N substituting for C (site 1 of 8) in NbSi3C4 (Pm) (1 in 16) was studied in mBEEF (remark: doubtful: it includes the strain energy of another functional's geometry), where its substitution energy E_sub equals -1.59 eV.
A substitutional Cl impurity at the Se site (ClSe) in tetragonal Ti₅Se₄ (I4/m, no. 87) (1 of 12 replaced) was studied in hybrid DFT (HSE06), where its substitution energy E_sub equals 0.93 eV.
A substitutional Ca impurity at the Sr site (CaSr) (12-fold site) in monoclinic Ba₁₁Sr₃ (C2/m, no. 12) (1 of 6 replaced) was studied in r2SCAN+SOC (remark: doubtful: it includes the strain energy of another functional's geometry), where its substitution energy E_sub equals 0.02 eV.
A substitutional Cd impurity at the Bi site (CdBi) (3-fold site) in pilsenite (Bi₄Te₃) (R-3m, no. 166) (1 of 16 replaced) was studied in vdW-DF3-opt2, where its substitution energy E_sub equals 0.87 eV.